{"formula": "bare Rh(111)", "case": "MoO2Cl2 adsorbed on a full inhibitor layer of butanethiol (bound by BuSH → C4H9S* + ½ H2; 7.0 per nm²), less one molecule per cell,, 0.99 nm² cell", "xc": "r2SCAN+rVV10", "remark": "not checked against measurements; r2SCAN+rVV10's magnetism here may be an artefact; the reference layer relaxed to a lower form", "molecular adsorption energy (negative if bound) [eV]": -0.70}
{"formula": "clean (110) surface of tungsten", "case": "Mo(CO)6 adsorbed on a full inhibitor layer of benzenethiol (bound by PhSH → C6H5S* + ½ H2; 2.0 per nm²), less one molecule per cell,, 1.48 nm² periodic slab model", "xc": "r2SCAN+rVV10", "remark": "not checked against measurements; the adsorbed molecule has taken so much charge that it has all but reacted", "molecular adsorption energy (negative if bound) [eV]": -5.50}
{"formula": "OH-terminated amorphous Al2O3 (7.2 OH nm⁻²)", "case": "Mo(CO)6 adsorbed on a full inhibitor layer of trimethoxy(phenyl)silane (bound by SiPh(OMe)3 + H* → SiC8H11O2* + CH4O; 1.8 per nm²), less one molecule per cell,, 1.11 nm² periodic slab model", "xc": "r2SCAN+rVV10", "remark": "not checked against measurements; one patch of a glass that a learned potential made; the slab has a lower form", "molecular adsorption energy (negative if bound) [eV]": -0.79}
{"formula": "clean (111) surface of copper", "case": "HfI4 adsorbed on a full inhibitor layer of butylphosphonic acid (bound by BuPO3H2 → PC4H10O3* + ½ H2; 5.4 per nm²), 1.48 nm² periodic slab model", "xc": "optB88-vdW//r2SCAN+rVV10", "remark": "not checked against measurements", "molecular adsorption energy (negative if bound) [eV]": -0.51}
{"formula": "clean (110) surface of molybdenum", "case": "Mo(CO)6 adsorbed on a full inhibitor layer of benzenethiol (bound by PhSH → C6H5S* + ½ H2; 2.0 per nm²), less one molecule per cell,, 1.54 nm² periodic slab model", "xc": "rev-vdW-DF2//r2SCAN+rVV10", "remark": "not checked against measurements; the adsorbed molecule has taken so much charge that it has all but reacted", "molecular adsorption energy (negative if bound) [eV]": -4.77}
{"formula": "TiN (100), bare", "case": "(cyclopentadienyl)indium adsorbed on a full inhibitor layer of aniline (bound by aniline → C6H6N* + ½ H2; 4.5 per nm²), 1.78 nm² periodic slab model", "xc": "r2SCAN+rVV10", "remark": "not checked against measurements; its electronic state is in doubt", "molecular adsorption energy (negative if bound) [eV]": -0.29}
{"formula": "hydroxylated monoclinic HfO2(-111), with 2.3 terminal OH and 2.3 bridging OH per nm²", "case": "HfCl4 adsorbed on a full inhibitor layer of (dimethylamino)trimethylsilane (bound by SiMe3(NMe2) + H* → SiC3H9* + C2H7N; 3.1 per nm²), less one molecule per cell,, 1.31 nm² cell", "xc": "HSE06-D3(BJ)//r2SCAN+rVV10", "remark": "not checked against measurements; the reference layer relaxed to a lower form", "molecular adsorption energy (negative if bound) [eV]": -2.81}
{"formula": "clean (0001) surface of ruthenium", "case": "tricarbonyl(trimethylenemethane)ruthenium adsorbed on a full inhibitor layer of benzoic acid (bound by PhCOOH → C7H5O2* + ½ H2; 1.9 per nm²), 1.57 nm² periodic slab model", "xc": "rev-vdW-DF2//r2SCAN+rVV10", "remark": "not checked against measurements", "molecular adsorption energy (negative if bound) [eV]": -0.53}
{"formula": "α-cristobalite SiO2(101) with a surface OCH3 density of 4.9 nm⁻²", "case": "Mo(CO)6 adsorbed, 1.63 nm² periodic slab model", "xc": "HSE06-D3(BJ)//r2SCAN+rVV10", "remark": "not checked against measurements; a lower, reacted state exists", "molecular adsorption energy (negative if bound) [eV]": -0.54}
{"formula": "Si(110), with one H on each top Si atom", "case": "(cyclopentadienyl)tris(dimethylamido)hafnium adsorbed, 1.25 nm² cell", "xc": "optB88-vdW//r2SCAN+rVV10", "remark": "not checked against measurements", "molecular adsorption energy (negative if bound) [eV]": -0.83}
{"formula": "a-Si3N4 with 4.3 F/nm² and 4.3 NH/nm²", "case": "(1-ethyl-1,4-cyclohexadiene)(ethylbenzene)ruthenium adsorbed, 1.16 nm² periodic slab model", "xc": "rev-vdW-DF2//r2SCAN+rVV10", "remark": "not checked against measurements; crowded by its periodic images; one patch of a glass that a learned potential made; the slab has a lower form", "molecular adsorption energy (negative if bound) [eV]": -0.84}
{"formula": "disordered RuO2 layer on Ru(0001), with 3.8 OH per nm² (a model of ruthenium's native oxide)", "case": "bis(ethylcyclopentadienyl)ruthenium adsorbed on a full inhibitor layer of acetic acid (bound by AcOH + OH* → C2H3O2* + H2O; 3.8 per nm²), less one molecule per cell,, 1.57 nm² cell", "xc": "r2SCAN+rVV10", "remark": "not checked against measurements; a better pose may have been missed; one patch of a glass that a learned potential made; the reference layer relaxed to a lower form", "molecular adsorption energy (negative if bound) [eV]": -0.99}